First-principles data

derived from HSE06, and from the study of a defect (r2SCAN, against HSE06's band edges) run on Sc2O2S (scandium oxysulfide) [P63/mmc, #194], point defect Cr_Sc finished: depth of the Cr acceptor level from the nearest band edge = 0.86 eV